trinickel silicide (Pm-3m, cubic), point defect Os_Ni by PBEsol on r2SCAN geometries (remark: not checked against measurements) → dissolution energy of Os with elemental bulk Os and Ni as reference states 1.41 eV
additional phosphorus atom in the amorphous Ru80P20 matrix, relaxation started from the biggest holes in the network, averaged over sites by DFT (r2SCAN) (remark: not checked against measurements; a learned potential made the glass) → E_sol (ref. bulk P) -0.72 eV
RhAl (Pm-3m), Y on Rh's site, rich limits set by the pure elements or spontaneous vacancies, ignoring other compounds by PBEsol on r2SCAN geometries (remark: not checked against measurements; may not be converged with the cell's size) → defect formation energy of dissolved Y, Rh-rich chemical potentials, bulk Y reference 3.85 eV, defect formation energy of dissolved Y, Al-rich chemical potentials, bulk Y reference 1.92 eV
additional rhodium atom in the amorphous Y2Si2O7 matrix, in the 0 charge state, mean over the most stable site of each cell by PBEsol on r2SCAN geometries (remark: not checked against measurements; a learned potential made the glass) → E_sol (ref. bulk Rh) 3.34 eV, solution energy (atomic Rh reference) -3.33 eV
titanium (P63/mmc, hexagonal), Cl–vacancy complex, Cl coordinated by 5 Ti, vacancy formation energy included, Cl from HCl releasing H2 by DFT (r2SCAN) (remark: not checked against measurements) → solution energy E_sol excluding zero-point energy 1.50 eV, zero-point-corrected energy of solution ΔE_sol 1.50 eV
MoN (Pnma), F trapped at a vacancy of N, F next to 6 Mo and 2 N, including the vacancy's formation, F taken from F2 gas, removed N referred to the pure element by PBEsol on rescaled r2SCAN geometries (remark: not checked against measurements; the defect's cell may have distorted, which slightly raises its energy) → solution energy E_sol excluding zero-point energy 0.83 eV, heat of solution with the ZPE correction calculated in r2SCAN 0.86 eV
tantalum heminitride (P-31m, trigonal), point defect Os_Ta by DFT (r2SCAN) (remark: not checked against measurements) → dissolution energy of Os with elemental bulk Os and Ta as reference states 2.92 eV
V2AlC (P63/mmc), interstitial B, most stable site, B next to 3 Al and 3 V, B taken from α-rhombohedral B by DFT (r2SCAN) (remark: not checked against measurements) → solution energy E_sol excluding zero-point energy 1.82 eV
AlTi2C (P63/mmc, hexagonal), point defect W_Ti by optB86b-vdW on r2SCAN geometries (remark: not checked against measurements) → dissolution energy of W with elemental bulk W and Ti as reference states 0.66 eV
amorphous SiO2 (densified) containing one interstitial Ni atom, in the 0 charge state, mean over the most stable site of each cell by DFT (r2SCAN) (remark: not checked against measurements; the glass is a bond-switching model) → E_sol (ref. bulk Ni) 2.88 eV, solution energy (atomic Ni reference) -1.71 eV
TaTiN2 (I41/amd, tetragonal), point defect Sb_Ta, chemically ordered alloy by optB86b-vdW on r2SCAN geometries (remark: not checked against measurements) → dissolution energy of Sb with elemental bulk Sb and Ta as reference states 6.29 eV
niobium disilicide (P6222, hexagonal), point defect Ti_i by RPBE on r2SCAN geometries (remark: not checked against measurements) → dissolution energy of Ti, referenced to bulk Ti 3.76 eV